GGA-PBEsol gives MgZnGa4O8 (space group F-43m) an average electron effective mass of 0.26 m_e.

WC predicts that BiNbO4 (space group Pnna) ([100]–[010] shear strain: +3%) has an average electron effective mass of 0.93 m_e.

TASK predicts that BaCaTi2O6 (space group Amm2) (+2% biaxial strain in the (001) plane, other dimensions held) has an average electron effective mass of 1.00 m_e.

GFN1-xTB (tight binding) gives WSSe (space group P-3m1) (+2% [11-20] uniaxial strain) (remark: doubtful) an average electron effective mass of 0.78 m_e.

GGA-PBE predicts that CdIn2Se4 (space group Aem2) (at the lattice parameters of ZnIn2Se4) has an average electron effective mass of 0.09 m_e. In the lab, unstrained CdIn2Se4 (phase not stated) shows an electron mass of 0.15 m_e (approximate, nearly independent of composition across the CdIn2Se4-CdIn2Te4 alloys, thermoelectric power).

LDA gives InGa5P6 (space group Cm) an average electron effective mass of 0.09 m_e.

GGA-PBEsol gives PbCdSSe (space group R3m) an average electron effective mass of 0.21 m_e.

LDA (VWN) gives ordered PbS0.5Se0.5 (space group P4/nmm) (remark: doubtful: the gap is so narrow that the bands may be inverted) an average electron effective mass of 0.12 m_e.

optB88-vdW gives ordered WSe0.5Te1.5 (space group P-3m1) (P-3m1 ordering, 20% unlike pairs) an average electron effective mass of 0.55 m_e.

GGA-PBEsol predicts that ordered Sc0.4In0.4Ga0.2N (space group R3m) has an average electron effective mass of 0.35 m_e.

GGA-PBEsol gives B2NP (space group Cm) (+0.75% biaxial strain in the (001) plane) an average electron effective mass of 0.46 m_e.

GGA-PBEsol predicts that MgCl2 (space group P42/mnm) (+1% equibiaxial strain in (001)) has an average electron effective mass of 0.37 m_e.

PBE+U+D3(BJ) gives CuBiO2 (space group P3m1) (remark: doubtful) an average electron effective mass of 5.41 m_e.

SCAN predicts that Ga2AlSbAs2 (space group Cm) (-2% biaxial strain in the (001) plane) has an average electron effective mass of 0.06 m_e.

GGA-PBE gives TlSrLaWO6 (space group F-43m) an average electron effective mass of 0.65 m_e.

r²SCAN gives ordered Hf0.5Zr0.5O2 (space group P4/nbm) an average electron effective mass of 0.85 m_e.

GGA-PBE predicts that SiSn (space group F-43m) (remark: doubtful) has an average electron effective mass of 0.02 m_e.

LDA predicts that CdSnGa4O8 (space group F-43m) has an average electron effective mass of 0.61 m_e.

r²SCAN gives a sheet of Sn3Se4S2 (+2% uniaxial strain in its plane, at right angles to a shortest lattice vector, other dimensions held) an average electron effective mass of 0.35 m_e.

r²SCAN gives ordered Ga0.75Al0.25As0.75Sb0.25 (space group Cm) an average electron effective mass of 0.08 m_e.

PBE+D3(BJ) gives Sb2Se3 (space group Pnma) (-3% [001] uniaxial strain) (remark: doubtful) an average electron effective mass of 0.16 m_e. Experiment gives unstrained Sb2Se3 (Pnma) an electron mass of 2.2 m_e.

GGA-PBE predicts that Ca2BiTaO6 (space group I4/m) has an average electron effective mass of 0.66 m_e.

mBJ predicts that NiSb2F12 (space group P-1) has an average electron effective mass of 1.18 m_e.

r²SCAN gives ZrGe2SiO8 (space group Imm2) (at 4 gigapascals) an average electron effective mass of 0.34 m_e.